orthorhombic O6 Re1 W1 (Pmma)
functional: LDA
atomic volume: 12 Å^3/atom